HSE06 gives ordered ZrTiGe<sub>0.5</sub>Si<sub>0.5</sub> (P4mm, no. 99) ((001) in-plane biaxial strain of +2%) a N(E) within ~0.2 eV of E<sub>F</sub> of 0.611 states/eV per atom, a strain energy of 9.102 meV per atom and an average in-plane stress (tensile positive) of 4.194 GPa. PBEsol predicts that Hf1 Nb5 (C2/m, no. 12) (lattice parameters set to TiNb<sub>5</sub> values) (remark: without LO-TO splitting) has a highest Γ-point phonon frequency of 205 cm^-1. PET-OMat-S (machine-learned potential) gives N6 Nb1 Ti2 V3 (R3, no. 146) a VRH shear modulus G of 169.0 GPa, an E<sub>VRH</sub> of 422.0 GPa, an elastic stiffness c11 of 446.4 GPa, an elastic stiffness c12 of 129.0 GPa, an elastic stiffness c13 of 202.8 GPa and an elastic stiffness c33 of 614.7 GPa. PET-OMAD-S (machine-learned potential) gives C1 N2 Ru2 Ti1 (P-3m1, no. 164) a min. optical phonon freq. at Γ (imag. as negative) of -185.5 cm^-1.